Calculated properties

Q: What does TASK on r²SCAN geometries give for Zn2SnO4 (P4122) doped with 1.5×10^21 cm^-3 Ce on Zn sites (6.25% substitution) (ordered array of neutral impurities, 4 nearest-neighbor O, pure host's r2SCAN lattice, local symmetry 2, spin-orbit coupling neglected) (remark: not checked against measurements)?
A: The mean energy of the minority-spin Ce f level in the conduction band (above the valence band edge) is 5.67 eV, the bottom of the minority-spin Ce f level in the conduction band (above the valence band edge) is 5.30 eV, the top of the minority-spin Ce f level in the conduction band (above the valence band edge) is 6.35 eV, the filling of the minority-spin Ce f level in the conduction band is 0.0 % and the share on Ce of the minority-spin Ce f level in the conduction band is 84 %.